Simulation summary

corundum (Al<sub>2</sub>O<sub>3</sub>), Cl at the O position, defect charge +1, C2 point symmetry
functional: PBEsol at r²SCAN's lattice
average distance between the defect Cl atom and 2 neighboring Al atoms: 2.126 angstrom